| compound | space group | system | method | remark | result | measured |
|---|---|---|---|---|---|---|
| ordered Ga0.2Al0.8As | Cm, monoclinic | - | optB88-vdW | doubtful: it includes the strain energy of another functional's geometry | formation enthalpy -0.56 eV atom⁻¹ | - |
| ordered Cd0.4Zn0.6S | Cm, monoclinic | neutral vacancy on the Zn sublattice (VZn) (site 1 of 3), relative to the pure elements, supercell of 30 atoms | PBEsol+D3(BJ) | doubtful: it includes the strain energy of another functional's geometry | formation energy 4.26 eV | - |
| Ni3Cd2Sn2 (110) surface | C2/m, monoclinic | slab thickness = 8.0 Å | PET-OMat-S (machine-learned potential) | - | surface energy σ 0.91 J/m^2 | - |
| hexagonal diamond Si | P63/mmc | P substituting for Si, under -1.5% of biaxial strain in the (0001) plane, 1 in 36 | rSCAN | - | theoretical largest gap near E_F 0.435 eV; theoretical energy gap between occupied and unoccupied states 0.000 eV | undoped Si (4H, P63/mmc): optical gap 1.2 eV (single crystal) |
| ordered Sc0.375Ga0.25Al0.375N | Pm, monoclinic | - | r2SCAN meta-GGA | - | electron effective mass m* 0.31 m0 | - |
| Rb2PtCl4 | P4/mmm, tetragonal | Bi substitutional on Pt (BiPt), 1/4 substitution | DFT (PBEsol) | - | energy of substitution -0.51 eV | - |
| β-cristobalite SiO2 (110) surface | I-42d, tetragonal | slab thickness = 10.6 Å | PBE0@PBE | - | CBM depth below vacuum 3.44 eV | SiO2 (phase not stated): electron affinity 0.9 eV |
| monoclinic ZnWO4 | - | N substitutional on O (NO) (3-fold site), 6.25% N doping | r2SCAN meta-GGA | - | a-axis lattice constant 4.683 Å; unit-cell parameter b 5.735 Å; lattice constant c 4.929 Å; ⟨d_NN⟩ (dopant site, 3-fold coordination) 2.048 Å; ΔV_atom/V_atom 0.702 % | - |
| ordered Sn0.5Ge0.5 | Pmma, orthorhombic | - | DFT (PBE) | - | mean density of states in a window of roughly ±0.4 eV centred on E_F 0.133 states/eV per atom | - |
| MgCdZnO3 (11-20) surface | P3m1, trigonal | slab thickness = 6.3 Å | r2SCAN meta-GGA | - | CBM depth below vacuum 3.98 eV | - |
| ordered WGe0.5Si1.5 (010) surface | Cmmm, orthorhombic | slab thickness = 7.9 Å | DFT (PBEsol) | - | surface energy σ 2.38 J/m^2 | - |
| NiCuAl2 | Imm2, orthorhombic | - | DFT (PBEsol) | - | a-axis lattice constant 2.753 Å; unit-cell parameter b 7.774 Å; lattice constant c 4.745 Å; calculated density 5.763 g/cm^3; average nearest-neighbor distance ⟨d_NN⟩ 2.480 Å; shortest interatomic distance d_min 2.475 Å | - |
| LaAg2 | Imma | (110) surface, 6.0 Å film | DFT (PBEsol) | - | surface energy σ 1.11 J/m^2 | - |
| ordered Sc0.6Al0.4N | R-3m, rhombohedral | neutral vacancy on the Al sublattice (VAl), 40-atom simulation cell | DFT (PBE) | doubtful: the moment doesn't fit the electron count, so bands are partly filled on this k-mesh | total magnetization of the cell 2.018 μB; maximum local spin moment 0.327 μB | - |
| Hf2Si | I4/mcm, tetragonal | neutral vacancy on the Si sublattice (VSi), 24-atom simulation cell | DFT-LDA | - | mean density of states in a window of roughly ±0.4 eV centred on E_F 0.547 states/eV per atom | - |
| Ge2Al2Se5 | P-3m1, trigonal | - | rVV10 | - | mean atomic volume 22.9 A^3/atom | - |
| NaYS2 (11-20) surface | R-3m, rhombohedral | slab thickness = 8.0 Å | r2SCAN meta-GGA | - | surface energy σ 0.92 J/m^2 | - |
| ScVAl2 (110) surface | Pmmm, orthorhombic | slab thickness = 6.9 Å | RPBE | - | vacuum work function 3.76 eV | - |
| Sr2CoReO6 | I4/m, tetragonal | - | DFT (PBE) | not the ground state | maximum local spin moment 2.343 μB | - |
| ordered W0.5Mo0.5Te0.5Se1.5 | Cm, monoclinic | neutral O interstitial defect (O_{i}), relative to the pure elements, supercell of 24 atoms | LAK | doubtful: it includes the strain energy of another functional's geometry | formation energy 0.67 eV | - |
| WMoSe4 | - | sheet | DFT (PBEsol) | - | average in-plane Young's modulus of the sheet 119.5 N/m | - |
| InGa5As6 | P1, triclinic | neutral vacancy on the Ga sublattice (VGa) (site 4 of 5), relative to the pure elements, supercell of 24 atoms | PBE+D3 | doubtful: it includes the strain energy of another functional's geometry | formation energy 2.89 eV | - |
| PdAg3 | - | slab model of the (100) surface, ~10 Å thick, outermost Pd replaced by Cd | PW91 | - | theoretical band gap 0.00 eV | - |
| ZrPtS2Se2 | P3m1, trigonal | neutral Se-on-Pt antisite (SePt), 24-atom simulation cell | r2SCAN+rVV10 | - | mean density of states in a window of roughly ±0.4 eV centred on E_F 0.132 states/eV per atom | - |